the reaction N2H4* → 2 NH2* on Mo(321) precovered with 7.2 Cl per nm², 1.11 nm² cell by rev-vdW-DF2 (remark: not checked against measurements) → energy of reaction with all species adsorbed separately -2.67 eV
gaseous Si(allyl)(OMe)3, name: (allyl)trimethoxysilane by binary-encounter-Bethe (BEB) theory on Hartree-Fock orbitals with an ωB97M-V threshold (remark: this method missed its lab check) → maximum total electron ionization cross section σ_max 22.0 Å²
reaction AlH3(N(CH3)3)* → AlH3* + N(CH3)3* on Al/Ni-terminated NiAl(110) precovered with 3.2 PF3 per nm², lateral cell area: 0.94 nm² by optB88-vdW//rev-vdW-DF2 (remark: the same calculation in rev-vdW-DF2 missed its lab check on clean surfaces' barriers; no saddle was found on the path; the clean surface's value is doubtful) → adsorbate-induced change in the proposed pathway's maximum energy with respect to the clean surface (gas reference) -0.01 eV
anatase TiO2 (I41/amd), Cr_Ti, charge 0, spin 1, about C2v symmetry, nucleus: O with 2 Ti at 1.88 to 1.89 Å and 1 Cr at 2.06 Å, 2.06 Å from the atom with the most spin by r²SCAN on HSE06 geometries → ¹⁷O C_Q 1.58 MHz, net unpaired spin inside the atomic Voronoi polyhedron 0.008 electrons
gas-phase insertion MoH2(EtCp)2 + SiF2 → MoH(SiHF2)(EtCp)2 by ωB97X-D3(BJ) → transition-state entropy at 298 K and 1 bar relative to the separated reactants, singlet path -172.4 J/(mol K), zero-point energy contribution to the TS enthalpy on the singlet path relative to isolated reactants 0.8 kJ/mol
gas-phase dissociative ionization e⁻ + Si(nPr)(OMe)3 → Si(OMe)3⁺ + nPr + 2 e⁻ by CCSD(T)//ωB97X-D3(BJ) (remark: not checked against measurements) → reaction threshold energy from thermochemistry at 0 K 10.06 eV
reaction Hf(CH3NCH2)(N(CH3)2)2(Cp)* → Hf(N(CH3)2)2(Cp)* + CH3NCH2* on Si-terminated HfSi(210) (axes b < c < a) by rev-vdW-DF2 (remark: this method missed its lab check; no saddle was found on the path) → activation energy along the proposed path, from the adsorbed reactant 0.30 eV
amorphous In-Ga-Zn oxide (In:Ga:Zn = 1:3:2), Ga atom (with a share of the trapped electrons; neighbours O at 1.82, 1.86 and 2.05 Å; nearest metal In at 2.57 Å; 2.34 Å from the defect) at interstitial H (charge -1; as a hydroxyl; nearest metals Ga at 2.3 Å, Zn at 2.4 Å, Zn at 2.7 Å, In at 2.8 Å and Ga at 2.8 Å) by r2SCAN (remark: such values missed their lab check; a learned potential made the glass; metals trap two of the electrons, and in HSE06 such forms are almost never as stable as charge +1; includes a lasting rearrangement of the glass) → ⁷¹Ga quadrupole coupling C_Q (eQV_zz/h) 33.4 MHz, asymmetry parameter η of the electric field gradient tensor 0.47
GaN, Ca_Ga-Sc_Ga complex, charge +1, spin 1, about Cs symmetry, nucleus: Ga with 4 N at 1.93 to 1.96 Å, 1.96 Å from the atom with the most spin, mean of 2 alike by DD-PBE0 on HSE06 geometries → ⁶⁹Ga quadrupole coupling constant 21.3 MHz, net unpaired spin inside the atomic Voronoi polyhedron -0.007 electrons
alpha-Al2O3, Ga_Al-H_i complex, total magnetization (μB): 1 for q = -2, 0 for q = -3, metastable minimum for q = -2 by HISS (remark: it has rearranged away from the named sites; the pair isn't bound at some charges; this method missed its lab check) → transition level ε(2-/3-) measured from the VBM 7.94 eV, transition level ε(2-/3-) measured down from the CBM 1.51 eV
OsSi (Pm-3m), antisite disorder, Bragg–Williams order parameter 0.75, with 1 for perfect order and 0 for complete disorder, initialized ferromagnetically by r²SCAN on PBEsol geometries (remark: the lattice partly rebuilt itself on relaxing; this functional tends to overestimate metals' moments; relaxed without spin) → magnetic moment magnitude averaged over atoms 0.00 Bohr magnetons, highest absolute value of the atom-resolved magnetic moments m_i 0.06 Bohr magnetons
amorphous In-Ga-Zn oxide (In:Ga:Zn = 2:1:3), O atom (bonded to 1 In and 3 Zn; 2.61 Å from the defect) at an O vacancy holding one H (charge -1; as H on metal; the missing O was bonded to 3 In and 1 Zn; nearest metals In at 2.0 Å, In at 2.1 Å, Zn at 2.4 Å, Zn at 3.2 Å and Zn at 3.2 Å) by r2SCAN (remark: such values missed their lab check; a learned potential made the glass; it may ionize in a larger cell; metals trap two of the electrons, and in HSE06 such forms are almost never as stable as charge +1; includes a lasting rearrangement of the glass) → ¹⁷O quadrupolar coupling constant C_Q 2.48 MHz, asymmetry parameter η of the electric field gradient tensor 0.51
(101) surface of α-cristobalite SiO2 with 4.9 Q³ silanols/nm², band of the scissor of CH2 bonded to C and N (mixed with the antisymmetric deformation of CH3 bonded to C; 2 modes per cell) at the reacting site after the step O-SiMe3* + SiH2(NEt2)2 → O-SiH2(NEt2)* + SiMe3(NEt2) (earlier: SiMe3(NMe2) binds at O-H and loses NMe2 as HNMe2), A_cell = 1.6 nm² by PBEsol (remark: not checked against measurements; the product may have lower forms) → infrared intensity per cell for polarization perpendicular to the surface 1.2 km/mol
SiH2Cl2 on the bare InAs(110) surface, coverage 0.64 × 10¹⁴ cm⁻², molecular state by r²SCAN+rVV10 (remark: at best metastable, as a reacted form is lower in r2SCAN+rVV10) → minimum Cl-In distance between adsorbate Cl and surface In 3.13 Å, maximum change in Si–Cl bond length upon adsorption 0.017 Å, maximum change in Si–H bond length upon adsorption -0.004 Å
amorphous In-Zn oxide (In:Zn = 1:1), O atom (bonded to 2 In and 2 Zn; 3.07 Å from the defect) at an O vacancy holding two H (charge +2; as one H on metal and a hydroxyl; the missing O was bonded to 3 In and 1 Zn; nearest metals Zn at 1.8 Å, In at 2.2 Å, In at 2.3 Å, In at 2.8 Å and In at 3.0 Å) by r2SCAN (remark: such values missed their lab check; a learned potential made the glass) → ¹⁷O quadrupolar coupling constant C_Q -3.66 MHz, asymmetry parameter η of the electric field gradient tensor 0.44
gas-phase silylation Co(tmeda)Cl2 + SiHCl3 → Co(SiCl3)(tmeda)Cl + HCl, tmeda: tetramethylethylenediamine by transition-state theory with Eckart tunneling on ωB97M-V//ωB97X-D3(BJ) (remark: not checked against measurements) → common logarithm of the limiting high-pressure reaction probability per collision at 100 °C -27.4, common logarithm of the limiting high-pressure reaction probability per collision at 200 °C -22.9, common logarithm of the limiting high-pressure reaction probability per collision at 300 °C -19.9, common logarithm of the limiting high-pressure reaction probability per collision at 400 °C -17.8